Computed values

When HfO8TiW2 (Cmm2) ((001)-plane biaxial strain: +0.75%) is calculated with PET-OMAD-S (machine-learned potential), the strain energy is 1.390 meV per atom and the mean in-plane stress (negative in compression) is 2.549 GPa.
When Ge2SSe3Sn2 (Pm) (under 1.5 GPa pressure) is calculated with DFT-LDA, the mean atomic volume is 22.4 Å³ per atom.
We ran rev-vdW-DF2 on a sheet of Sn2Pb2S3Te (remark: doubtful) and found that its ionization potential (IP) is 3.28 eV.
When a 2D form of Se4WZr is calculated with hybrid DFT (HSE06), the computed bandgap is 0.00 eV.